DFT results

Formula; Space group; System; Method; Remark; Result; measured
Hg2 Mg2 S1 Se3; P3m1; -; PBEsol; -; "crystal density 5.594 g cm⁻³; average nearest-neighbor distance 2.552 Å; a 4.245 Å; c-axis length 13.67 Å; average Mg-site bond length (4 nearest neighbors) 2.558 Å"; -
B4 Cr1 Mn1; P6/mmm; -; HSE06; doubtful; E_form -0.19 eV/atom; -
F6 Ga1 Ni1; R-3; (10-10)-layered antiferromagnetic order; PBEsol; doubtful: the cells may be in different spin or electronic states, so their differences needn't come from the stated change; computed bandgap 0.29 eV; -
B1 Fe3; Pnma; -; HISS; -; net magnetization 1.93 Bohr magnetons per atom; -
La2 Lu1 Sn2; Immm; in the unit cell of La2ScSn2; SevenNet-l3i5 (machine-learned potential); -; "modulus of rigidity (Hill average) 22.45 GPa; VRH Young's modulus 59.37 GPa; VRH Poisson's ratio 0.322; aggregate compressional wave velocity VP 3.416 km/s; polycrystalline transverse sound velocity 1.749 km/s; elastic-constant Debye temperature TD 185.2 K"; -
Ir1 Ni5 Ta1 W1; Amm2; -; PET-OMat-S (machine-learned potential); -; "modulus of rigidity (Hill average) 100.7 GPa; VRH Young's modulus 266.1 GPa; VRH Poisson's ratio 0.322; aggregate compressional wave velocity VP 5.235 km/s; polycrystalline transverse sound velocity 2.685 km/s; elastic-constant Debye temperature TD 384.4 K"; -
In3 Rh4 Sc1; Pmmm; uniaxial strain ε = +1.5% along [010]; r2SCAN; -; "D(E) averaged from about 0.2 eV below to about 0.2 eV above EF 0.298 states/eV per atom; total energy per atom referenced to zero strain 1.759 meV per atom; axial stress under uniaxial loading (tensile positive) 2.404 GPa"; -
Al2 Mn3 Pd1 Zr2; P3m1; (10-10) in-plane biaxial strain of +1.6%; HSE06; -; net magnetization 1.29 Bohr magnetons per atom; -
Cd2 Pb1 S1 Se2; Cm; in the unit cell of HgCd2SSe2; SCAN; -; hole effective mass mh* harmonically averaged over directions 0.893 m0; -
Cd1 Mg2 Se4 Zn1; Cm; -; rVV10; -; electron effective mass 0.11 m0; -
K2ZrTaO6; Fm-3m; +2.25% biaxial strain in the (001) plane; r2SCAN; -; computed bandgap 0.00 eV; -
Cd1 Pb1 Se6 Sn4; P2/m; -; r2SCAN; -; E_form -0.48 eV/atom; -
Ru3 W1; Imm2; -; PET-OMat-S (machine-learned potential); -; volume per atom 14.4 Å³ per atom; -
Al1 Pt1 V6; Pm-3; -; r²SCAN+rVV10; doubtful: it includes the strain energy of another functional's geometry; E_form -0.36 eV/atom; -
Mg3 Si2 Zn4; P-62m; -; HSE06; -; volume per atom 17.1 Å³ per atom; -
C20H8Cl4N2; P2_1/c; external pressure of 1 GPa; HLE16; -; computed bandgap 0.59 eV; -
Ca1 O3 Sb1; R-3; in the unit cell of CaBiO3; Hartree-Fock; -; median energy of optical transitions 14.47 eV; -
Hf1 Mo2 Nb1 S8; P-6m2; -; GFN1-xTB (tight binding); -; D(E) averaged from about 0.4 eV below to about 0.4 eV above EF 0.309 states/eV per atom; -
chalcopyrite CuGaS2; I-42d; uniaxial strain ε = -0.75% along [100]; HSE06; -; computed bandgap 2.21 eV; unstrained CuGaS2 (chalcopyrite, I-42d): band gap 2.38 eV (298 K)
Cs1 Li1 Na1 Sb1; P2_1/m; -; PBEsol; without LO-TO splitting; highest phonon wavenumber at q = 0 (without LO–TO splitting) 472 cm-1; -
Co1 Pd2 Pt1 Si5; P3m1; uniaxial strain ε = -1.5% along [0001]; HSEsol+SOC; -; "D(E) averaged from about 0.2 eV below to about 0.2 eV above EF 0.289 states/eV per atom; total energy per atom referenced to zero strain 1.497 meV per atom; axial stress under uniaxial loading (tensile positive) -2.162 GPa"; -
Sn3 Te1; P4/mmm; -; PBEsol; doubtful; "D(E) averaged from about 0.2 eV below to about 0.2 eV above EF 0.497 states/eV per atom; mean Fermi velocity ⟨vF⟩ 7.698 10⁵ m/s"; -
Ge1 In1 Sb1; Cm; -; OFR2; doubtful: it includes the strain energy of another functional's geometry; E_form 0.10 eV/atom; -
Mo2TaNbAs6; Cm; at 6 GPa; HISS; -; computed bandgap 0.00 eV; -
Al4 In1 P4 Sb1; R3m; (0001) in-plane biaxial strain of +1%; r2SCAN; -; volume per atom 23.5 Å³ per atom; -
CH3PbNO; Pnma; -; HSE06+D3(BJ); -; electron effective mass 0.87 m0; -
Cd3 Mg1 S2 Se2; R3m; (0001) in-plane biaxial strain of +3%; r2SCAN; -; "total energy per atom referenced to zero strain 14.47 meV per atom; average in-plane stress (tensile positive) 3.703 GPa"; -
Mo1 N2 W1; P-6m2; -; r²SCAN+D3(BJ); -; "D(E) averaged from about 0.2 eV below to about 0.2 eV above EF 0.508 states/eV per atom; mean Fermi velocity ⟨vF⟩ 6.444 10⁵ m/s"; -
B-Ta2O5; C2/c; -; PBEsol; -; electron effective mass 1.75 m0; -
C4 Mo2 Si1 Ti1; P3m1; -; LDA; -; D(E) averaged from about 0.2 eV below to about 0.2 eV above EF 0.522 states/eV per atom; -
Ag1 Co9 Cu2; P-1; ordered P-1 structure with 67% unlike-atom pairs; MACE-MPA-0 (machine-learned potential); -; "polycrystalline transverse sound velocity 2.881 km/s; elastic-constant Debye temperature TD 422.2 K"; -
hexagonal Co3N; -; (11-20) in-plane biaxial strain of -0.5%; vdW-DF2; -; "D(E) averaged from about 0.2 eV below to about 0.2 eV above EF 1.301 states/eV per atom; spin polarization ratio near the Fermi energy -35.24 %; maximum local spin moment 0.696 Bohr magnetons"; -